{"formula": "wurtzite AlN", "sg": "P63mc", "case": "Li on Al's site next to Ti on Al's site, charge +1, spin 1, about C1 symmetry, nucleus: Al with 4 N at 1.87 to 1.89 Å, 4.61 Å from the atom with the most spin", "xc": "HSE", "remark": "the ground state is unsure", "aluminum-27 nuclear quadrupole coupling eQV_zz/h [MHz]": -3.82, "asymmetry of the EFG tensor": 0.68, "spin density integrated over the atom's Voronoi cell [electrons]": -0.001, "s-projected spin magnetization within the atom's PAW sphere [electrons]": -0.003, "l = 1 component of the spin population in the atom's PAW sphere [electrons]": -0.004, "d contribution to the site's PAW-sphere spin magnetisation [electrons]": 0.004}
{"formula": "α-Al2O3", "sg": "R-3c", "case": "interstitial Pt, charge +1, spin 1/2, about C1 symmetry, nucleus: Al with 6 O at 1.84 to 2.01 Å, 4.0 Å from the atom with the most spin", "xc": "DD-PBE0 on HSE06 geometries", "aluminum-27 nuclear quadrupole coupling eQV_zz/h [MHz]": 2.42, "spin density integrated over the atom's Voronoi cell [electrons]": 0.005}